Simulation summary

low-density amorphous InGaZnO4 (5.53 g/cm³), O atom (neighbours Ga at 1.87 Å (which has 4 O), Zn at 1.89 Å (4 O), In at 2.06 Å (5 O); 3.23 Å from the defect) at an O vacancy (charge 0; the missing O was bonded to 1 Ga and 3 Zn; nearest metals Zn at 1.7 Å, Ga at 1.8 Å, Zn at 2.2 Å, Zn at 3.3 Å and Zn at 3.5 Å) by HSE06 on r2SCAN geometries (remark: such values missed their lab check; a learned potential made the glass) -> electric quadrupole coupling constant C_Q of the O-17 nucleus 3.94 MHz, η (EFG) 0.28
SiO2 on the (001) surface of Si0.75Ge0.25 constrained in plane to the silicon lattice, O atom (bonded to 2 Si at 1.61 Å with an angle of 144°; 5.7 Å into the amorphous SiO2 from the interface) in a stack by HSE06 ΔSCF (remark: atoms' shifts narrowly missed their lab check; one small model of the interface; the alloy is an ordered stand-in) -> O 1s CLS vs. mean BE inside a-SiO2 -0.01 eV
CoSi2 (space group Fm-3m), fluorite-type structure, in shear on (111) along [-1-12], other stresses relaxed by r2SCAN -> min. phonon freq. (7% shear strain, small-supercell q-points, excl. Γ acoustic modes, imaginary if < 0) 2.53 THz, min. phonon freq. (10.5% shear strain, small-supercell q-points, excl. Γ acoustic modes, imaginary if < 0) 0.54 THz
Ti5Si3(0001) slab with one As atom substituted at the Si site 2.6 Å below its Si/Ti-terminated surface by rev-vdW-DF2 -> z(As) − z(top atoms of clean surface) -2.59 Å, Δr(As) relative to the lattice site 0.04 Å, closest arsenic–titanium contact distance 2.59 Å, closest arsenic–silicon contact distance 3.06 Å, Bader effective charge of As -1.59 e, maximum host-atom displacement Δr_max 0.06 Å
Ta(CH3)2Cl2 adsorbed on the Al-terminated Al3Ta(110) surface by rev-vdW-DF2 (remark: this method missed its lab check) -> ΔEf [Ta(s), CH4(g), HCl(g), H2(g) reference] -1.90 eV
Ir (space group Fm-3m), Br trapped at a vacancy by r2SCAN+rVV10 on rescaled r2SCAN geometries (remark: not checked against measurements; the small cell strains the interstitial, raising its energy) -> log10 of the vacancy concentration per host atom required to trap 50% of the Br at 100 °C -112.0, log10 of the vacancy concentration per host atom required to trap 50% of the Br at 400 °C -63.0, log10 of the vacancy concentration per host atom required to trap 50% of the Br at 800 °C -40.3
FeCl3 → FeCl2 + Cl (gas phase) by r2SCAN-D4//ωB97X-D3(BJ) (remark: not checked against measurements) -> BDE at 0 K 2.93 eV
isolated neutral Sc–Rb atom pair, lowest-energy state found, zero impact parameter, as a function of c.m. collision energy by scalar-relativistic r2SCAN (remark: not checked against measurements) -> distance of closest approach at 1000 eV 0.555 Å, distance of closest approach at 3000 eV 0.3831 Å
silicon (100)-(2×1) with a single hydrogen on each dimer atom, etch step H2O2(g) → H2O (near the surface, with no covalent bond to it) + O (on its neighbour Si and the site's own Si), with the surface's Si-Si (the named bond) parted (the first reaction of H2O2 near the Si-Si back bond of (*Si)2SiF2; once the site has reacted with 1 HF), 1.18 nm² surface cell by rev-vdW-DF2//r2SCAN+rVV10 (remark: not checked against measurements) -> initial-state adsorption energy E_ads (negative values indicate binding) -0.28 eV, ΔE from the separated reactants to the product -5.22 eV
pristine TiN(100), reaction [C4H11O3Si]* + Ru(tmm)(CO)3 → [C4H11O3Si]Ru(tmm)(CO)2* + CO (Ru(tmm)(CO)3 = tricarbonyl(trimethylenemethane)ruthenium) at a full inhibitor layer of butyltrihydroxysilane (bound by Si(nBu)(OH)3 → SiC4H11O3* + ½ H2; 5.6 per nm²), less one molecule per cell,, cell footprint 1.78 nm², gas pressure set to 10 Pa by transition-state theory on r2SCAN+rVV10 (remark: not checked against measurements; from a constrained structure, not a true saddle; with estimated vibrations) -> Arrhenius activation energy of the surface reaction starting from the adsorbed state at 250 °C 3.93 eV, log10 of the pre-exponential factor for the reaction from the adsorbed state in s⁻¹ at 250 °C 11.3, log10 of the rate constant from the adsorbed state in s⁻¹ at 250 °C -26.6, lg of the reactive collision probability at the surface at 250 °C -38.8
isolated neutral Ti–Cr atom pair, lowest-energy state found, with respect to the isolated atoms by scalar-relativistic ωB97M-V (remark: not checked against measurements) -> energy relative to the separated atoms at R = 0.2 Å 9939.2 eV, energy relative to the separated atoms at R = 0.25 Å 6173.2 eV, energy relative to the separated atoms at R = 0.3 Å 3974.0 eV, energy relative to the separated atoms at R = 0.35 Å 2656.6 eV, energy relative to the separated atoms at R = 0.4 Å 1850.9 eV, energy relative to the separated atoms at R = 0.45 Å 1341.4 eV
isolated neutral Sc–Xe atom pair, lowest-energy state found, with respect to the isolated atoms by scalar-relativistic r2SCAN (remark: not checked against measurements) -> energy relative to the separated atoms at R = 2 Å 6.040 eV, energy relative to the separated atoms at R = 2.2 Å 3.064 eV, energy relative to the separated atoms at R = 2.4 Å 1.560 eV, energy relative to the separated atoms at R = 2.6 Å 0.819 eV, energy relative to the separated atoms at R = 2.8 Å 0.452 eV, energy relative to the separated atoms at R = 3 Å 0.264 eV
charge-compensated Mg-doped tetragonal Hf0.5Zr0.5O2 (P42/nmc) with Mg on 9.38% of cation sites and vacancies on 4.69% of O sites, fully relaxed, single Zr15Hf14Mg3O61 SQS by r2SCAN+rVV10 -> average effective coordination number of Mg 5.6, d_mean(Mg), bond length 2.122 Å, average effective coordination number of Hf 6.7, d_mean(Hf), bond length 2.129 Å, average effective coordination number of Zr 6.8, d_mean(Zr), bond length 2.157 Å
gaseous aluminium tribromide (AlBr3), Al atom (bonded to 3 Br), isolated molecule by RPBE ΔSCF on r2SCAN+rVV10 geometries (remark: its lab check passed, but lacked some of these elements) -> Al 2p3/2 binding energy shift relative to Al bonded to 3 Cl in gas-phase AlCl3 -0.42 eV
initially bare Pt(111), after adsorbing 1.2 Cl per nm², 0.80 nm² cell by r2SCAN+rVV10 (remark: r2SCAN+rVV10's magnetism here may be an artefact; this method missed its lab check on level shifts) -> WF 5.61 eV, Φ(modified) − Φ(unmodified) -0.18 eV
a-In–Ga–Zn–O with cation ratio In:Ga:Zn = 3:1:1, O vacancy holding one H (charge 0; as H on metal; the missing O was bonded to 3 In; nearest metals In at 1.9 Å, In at 2.1 Å, In at 2.5 Å, Zn at 2.6 Å and In at 3.6 Å) by HSE06 (remark: not checked against measurements; a learned potential made the glass) -> energy relative to the average of the two neighboring charge states (positive if this form is never stable) 1.14 eV
Ni2LaB2C (space group I4/mmm, no. 139), DFT-r2SCAN optimised crystal structure by r2SCAN + Boltzmann transport with a constant relaxation time (remark: this method missed its lab check on Hall coefficients for a constant mean free path; a component's sign depends on the scattering that is assumed) -> low-field Hall coefficient R0 for H ∥ a at T = 295 K -0.965 ×10⁻¹⁰ m³/C, low-field ordinary RH (295 K, H ∥ c) -0.342 ×10⁻¹⁰ m³/C, direction-averaged ordinary low-field Hall coefficient RH at 295 K (negative for electrons) -0.757 ×10⁻¹⁰ m³/C
reaction AlCl2(AsH3)(g) + e⁻ → AlCl2⁺(g) + AsH3(g) + 2e⁻ by PBE0-D3(BJ)//ωB97X-D3(BJ) (remark: not checked against measurements) -> thermochemical onset at 0 K 8.43 eV
α-BeO, Si on the Be site (SiBe), defect charge +2, conc. 1E20 cm-3, w/o free-carrier scattering, directional avg. by HSE06 (partly with r2SCAN force constants) + T-matrix and Boltzmann transport (remark: the same calculation in r2SCAN missed its lab check on dopants that give free carriers; the defect's scattering is probably a little low) -> phonon thermal conductivity at 200 K 331 W/mK, phonon thermal conductivity at 400 K 155 W/mK, phonon thermal conductivity at 600 K 107 W/mK
β-Si3N4 (space group P63/m), Ge on Si's site next to O on N's site, charge 0, spin 1/2, on the N site with 3 Si at a mean 1.73 Å, about Cs symmetry, nucleus: N with 2 Si at 1.72 Å and 1 Ge at 1.86 Å, 1.86 Å from the atom with the most spin, mean of 2 alike by DD-PBE0 on HSE06 geometries (remark: this charge is never the stable one) -> isotropic part of the nitrogen-14 hyperfine tensor 13.7 MHz, ¹⁴N dipolar HFCC A_dip (A∥ = A_iso + 2A_dip) 4.38 MHz, CQ(¹⁴N) -2.47 MHz, spin-up minus spin-down electron count in the atom's Voronoi cell 0.080 electrons
a-In–Ga–Zn–O with cation ratio In:Ga:Zn = 5:1:6, Zn atom (neighbours O at 1.89, 1.95 and 2.05 Å; H at 1.67 Å; nearest metal In at 2.91 Å; 1.67 Å from the defect) at interstitial H (charge -1; as H on metal; nearest metals Zn at 1.7 Å, Zn at 1.8 Å, In at 2.6 Å, In at 2.9 Å and Ga at 3.0 Å) by HSE06 on r2SCAN geometries (remark: such values missed their lab check; a learned potential made the glass; usually not the lowest form at this charge; the sign means little, as η is near 1) -> zinc-67 quadrupolar coupling C_Q 19.6 MHz, η (EFG) 0.97
electron-impact cracking of ZrF4 gas to ZrF3⁺ + F + 2e⁻ by r2SCAN-D4//ωB97X-D3(BJ) (remark: not checked against measurements) -> thermochemical onset at 0 K 14.56 eV
hydrogenated amorphous silicon carbide (SiC:H) with 42% H (modelled as Si40C44H60), one N2 molecule, at one cell's lowest site, centred 2.08 Å from the nearest atom of the undisturbed glass, closest contact N to H 2.01 Å by r2SCAN on r2SCAN+rVV10 geometries (remark: not checked against measurements; the glass is a bond-switching model) -> solution energy (relative to the free gas, negative if bound) 0.60 eV
isolated neutral Si–La atom pair, lowest-lying state found, classical elastic scattering, repulsive part of the interaction, vs. relative kinetic energy by scalar-relativistic LDA (remark: not checked against measurements) -> σMT(E = 100 eV) 4.47 Å², σMT(E = 300 eV) 2.58 Å², σMT(E = 1000 eV) 1.26 Å², σMT(E = 3000 eV) 0.604 Å²